According to r2SCAN+rVV10, Zr<sub>2</sub>B<sub>3</sub>Bi (P-6m2) (no spin) has an average volume per atom of 15 Å^3/atom.